DFT results

formula & space group & system & theory & remark & result \\
\hline
Fe$_8$Mo$_3$Sc & No. 156 & neutral Va$_{\mathrm{Mo}}$ defect (next to 12 Fe, 3 Mo and 1 Sc), supercell of 36 atoms & r2SCAN+rVV10 & doubtful & density of states within about 0.4 eV of the Fermi level 0.828 states/eV per atom; spin polarisation near the Fermi level 13.46 %; net spin moment of the cell 53.26 μB; largest spin moment on one atom 2.665 μB \\
AlZnFe$_2$ & No. 139 & Hg$_{\mathrm{Zn}}$ defect, on 1 of 9 sublattice sites & DFT-PBEsol & - & density of states within about 0.4 eV of the Fermi level 0.766 states/eV per atom; spin polarisation near the Fermi level -58.21 %; net spin moment of the cell 36.72 μB; largest spin moment on one atom 2.133 μB \\
Ga$_4$PdSc & No. 11 & Zn$_{\mathrm{Ga}}$ defect (5-fold site), on 1 of 16 sublattice sites & r2SCAN+SOC & - & density of states within about 0.4 eV of the Fermi level 0.282 states/eV per atom \\
Sn$_2$Pt$_3$ & No. 63 & Cd$_{\mathrm{Sn}}$ defect (7-fold site), on 1 of 12 sublattice sites & rev-vdW-DF2 & - & density of states within about 0.4 eV of the Fermi level 0.405 states/eV per atom \\
NiCr$_2$B$_2$ & No. 71 & - & MS-B86bl & - & density of states within about 0.4 eV of the Fermi level 0.580 states/eV per atom \\
NbCaSi$_2$O$_7$ & No. 5 & neutral Va$_{\mathrm{O}}$ defect (site 2 of 4), supercell of 33 atoms & DFT-PBEsol & - & density of states within about 0.4 eV of the Fermi level 0.463 states/eV per atom \\
filled beta-Mn-type Ni$_2$Mo$_3$N & - & C$_{\mathrm{N}}$ defect, on 1 of 4 sublattice sites & DFT-r2SCAN & doubtful: the average over energy may be far from the value at the Fermi level itself, and can even change the other way & density of states within about 0.4 eV of the Fermi level 0.664 states/eV per atom \\
AuBaO$_2$ & No. 194 & - & r2SCAN+D3(BJ) & - & density of states within about 0.4 eV of the Fermi level 1.106 states/eV per atom \\
aluminum monotelluride & No. 225 & - & DFT-r2SCAN & - & density of states within about 0.4 eV of the Fermi level 0.411 states/eV per atom \\
Ni$_4$CaBaGe$_2$ & No. 187 & - & HSEsol & - & density of states within about 0.4 eV of the Fermi level 0.436 states/eV per atom \\
NbBa$_5$N$_4$F$_2$ & No. 38 & - & DFT-PBEsol & - & density of states within about 0.4 eV of the Fermi level 0.249 states/eV per atom \\
Mo$_2$WZrS$_8$ & No. 156 & Bi$_{\mathrm{Zr}}$ defect, on 1 of 4 sublattice sites & GFN1-xTB (tight binding) & doubtful: it relaxed to a cell whose proportions differ from the given one's by over 8% & density of states within about 0.4 eV of the Fermi level 0.115 states/eV per atom \\
TaMo3Ge7Si & Pm & neutral Ge vacancy (next to 5 Ge and 5 Mo), 24-atom cell & DFT-PBEsol & - & density of states within about 0.4 eV of the Fermi level 0.497 states/eV per atom \\
SrCa8Mg4 & I4/mmm & Ba substituting for Ca (12-fold site), 12.5% Ba & r2SCAN+SOC & - & density of states within about 0.4 eV of the Fermi level 0.961 states/eV per atom \\
GaAuZr$_4$ & No. 124 & - & vdW-DF-C09 & - & density of states within about 0.4 eV of the Fermi level 1.214 states/eV per atom \\
Ca2In3 & Fdd2 & - & DFT-r2SCAN & - & density of states within about 0.4 eV of the Fermi level 0.430 states/eV per atom \\
MoWGe$_2$Si$_2$ & No. 38 & neutral Ge$_{\mathrm{Si}}$ defect (next to 3 Ge, 3 Mo, 2 Si and 2 W), supercell of 36 atoms & rev-vdW-DF2 & - & density of states within about 0.4 eV of the Fermi level 0.192 states/eV per atom \\
ZrP & R3m & neutral P vacancy (site 2 of 2), 28-atom cell & DFT-r2SCAN & - & density of states within about 0.4 eV of the Fermi level 0.366 states/eV per atom \\
Cu$_3$Ni$_6$RuCo$_5$ & No. 157 & - & DFT-PBEsol & - & density of states within about 0.4 eV of the Fermi level 1.145 states/eV per atom; spin polarisation near the Fermi level -27.49 %; largest spin moment on one atom 1.614 μB; energy of mixing from Co2Ni2Cu and Ru2Ni2Cu in the P-3m1 structure 23.82 meV/atom \\
In$_3$O$_4$ & No. 141 & Sn$_{\mathrm{In}}$ defect (4-fold site), on 1 of 12 sublattice sites & DFT-r2SCAN & - & density of states within about 0.4 eV of the Fermi level 0.121 states/eV per atom \\
niobium gallium carbide & No. 166 & Pb$_{\mathrm{Ga}}$ defect, on 1 of 7 sublattice sites & DFT-PBEsol & - & density of states within about 0.4 eV of the Fermi level 0.491 states/eV per atom \\
Al$_4$Ni$_2$Co & No. 166 & Au$_{\mathrm{Ni}}$ defect, on 1 of 8 sublattice sites & DFT-HSE06 & - & density of states within about 0.4 eV of the Fermi level 0.190 states/eV per atom \\
RhZrAs & No. 157 & neutral H$_{\mathrm{i}}$ defect, supercell of 27 atoms & DFT-r2SCAN & - & density of states within about 0.4 eV of the Fermi level 0.453 states/eV per atom \\
Mg2IrZn2 & C2/c & - & LDA (VWN) & - & density of states within about 0.4 eV of the Fermi level 0.345 states/eV per atom \\
RuMoTi$_2$ & No. 123 & - & DFT-r2SCAN & - & density of states within about 0.4 eV of the Fermi level 0.836 states/eV per atom \\
HfWSi & Pnma & Cr substituting for W, 1 in 8 & DFT-r2SCAN & - & density of states within about 0.4 eV of the Fermi level 0.395 states/eV per atom \\
tantalum disilicide & No. 151 & W$_{\mathrm{Ta}}$ defect, on 1 of 9 sublattice sites & DFT-PBEsol & - & density of states within about 0.4 eV of the Fermi level 0.304 states/eV per atom \\
Sn$_2$Al$_2$Ba & No. 129 & neutral Al$_{\mathrm{Sn}}$ defect (4-fold site), supercell of 30 atoms & DFT-r2SCAN & - & density of states within about 0.4 eV of the Fermi level 0.337 states/eV per atom \\
Cu$_4$Y$_3$Si$_4$ & No. 12 & Lu$_{\mathrm{Y}}$ defect (12-fold site), on 1 of 9 sublattice sites & WC & - & density of states within about 0.4 eV of the Fermi level 0.247 states/eV per atom \\
(010) SnCu$_2$Ca$_2$ surface & No. 15 & film thickness 11.2 Å & DFT-HSE06 & - & density of states within about 0.4 eV of the Fermi level 0.306 states/eV per atom \\
Pd$_4$La$_3$ & No. 11 & neutral Va$_{\mathrm{Pd}}$ defect (next to 6 La and 3 Pd), supercell of 28 atoms & DFT-PBEsol & - & density of states within about 0.4 eV of the Fermi level 0.641 states/eV per atom \\
BiIn$_5$Au$_6$ & No. 155 & - & r2SCAN+SOC & - & density of states within about 0.4 eV of the Fermi level 0.353 states/eV per atom \\